[HSE06 hybrid DFT] C40 CrSi2, biaxially strained by +1.5% in the (0001) plane: calculated smallest direct gap = 1.566 eV, energy relative to the unstrained cell = 7.003 meV/atom, mean in-plane stress, positive in tension = 6.579 GPa [expt.: unstrained CrSi2 (P6222): smallest direct gap 0.67 eV (optical absorption)]
[PBE0-1/3] chalcopyrite MgGeAs2, biaxially strained by +1.2% in the (100) plane: calculated smallest direct gap = 2.559 eV
[r2SCAN meta-GGA] ordered Al0.8In0.2P0.4Sb0.6 (Imm2, no. 44): calculated smallest direct gap = 1.081 eV
[HSE06 hybrid DFT] PdTl2F3Br (Amm2, no. 38): calculated smallest direct gap = 2.933 eV